crystal	symmetry	case	theory	result
Pt₃Ge(110) slab	I4/mcm	outermost layer Pt, subsurface 2 Pt and, on the other side, outermost layer Pt₂Ge₂, subsurface Pt	r²SCAN	γ_avg 1.74 J m⁻²; mean tensile surface stress τ (in-plane average) 2.5 N/m
Ba₂SrIrO₆(111̄) slab	C2/m	outermost layer O, subsurface 2 Ba and, on the other side, outermost layer O, subsurface SrIrO₂	r²SCAN	γ_avg 0.96 J m⁻²; occupied surface-state level above the bulk VBM 0.18 eV; mean tensile surface stress τ (in-plane average) 0.5 N/m
Sr₃Ni₂O₆(101̄1) slab	R3̄c	outermost layer half a plane of Ni, subsurface O	r²SCAN+U	γ_avg 1.34 J m⁻²; occupied surface-state level above the bulk VBM 0.54 eV; lowest empty surface level below the bottom of the conduction band 0.61 eV; mean tensile surface stress τ (in-plane average) 0.8 N/m
HoS(111) slab	Fm3̄m	outermost layer Ho, subsurface S and, on the other side, outermost layer S, subsurface Ho	r²SCAN	γ_avg 1.28 J m⁻²; mean tensile surface stress τ (in-plane average) 0.2 N/m